DFT results

Q: What does GGA-PBEsol give for Co3Ir6Ag2Cu (Pm)?
A: The mean distance from Co to its 12 nearest neighbours is 2.627 Å and the mean distance from Ir to its 12 nearest neighbours is 2.662 Å.

Q: What does GGA-PBEsol give for Mo$_3$FeCo$_2$B$_3$ (Amm2)?
A: The mean distance from Co to its 12 nearest neighbours is 2.416 Å.

Task: estimate the GGA-PBEsol result for Fe$_2$Co$_3$PtNi$_2$ (Fmm2).
Answer: mean distance from Co to its 12 nearest neighbours 2.511 Å

Q: What does GGA-PBEsol give for Mo3Fe2CoB3 (Amm2)?
A: The mean distance from Co to its 12 nearest neighbours is 2.420 Å.

Q: What does GGA-PBEsol give for Hf$_3$Co$_2$RuB$_3$ (Amm2)?
A: The mean distance from Co to its 12 nearest neighbours is 2.543 Å.

Task: estimate the r²SCAN result for WMoIrCo$_4$Cu (Pm).
Answer: mean distance from Co to its 12 nearest neighbours 2.569 Å and mean distance from Cu to its 12 nearest neighbours 2.577 Å

Q: What does GGA-PBE give for Fe$_2$Co$_2$Ni (Imm2)?
A: The mean distance from Co to its 12 nearest neighbours is 2.516 Å.

Q: What does r²SCAN give for WMoIrCo$_2$Cu$_3$ (Pm)?
A: The mean distance from Co to its 12 nearest neighbours is 2.611 Å and the mean distance from Cu to its 12 nearest neighbours is 2.622 Å.